Calculated properties

compound & system & theory & remark & highest filled level relative to the wurtzite film's (aligned at the anions) [eV] & lowest empty level relative to the wurtzite film's (aligned at the anions) [eV] \\
\hline
layered hexagonal (held flat) GaN with Zn on 16.7% of the cation sites and Ti on 16.7% of the cation sites & clamped to the wurtzite phase's (0001) plane at +2% biaxial strain, one quasi-random Ga32Zn8Ti8N48 cell & HSE06 on r2SCAN+rVV10 geometries & not checked against measurements & 0.27 & -0.15 \\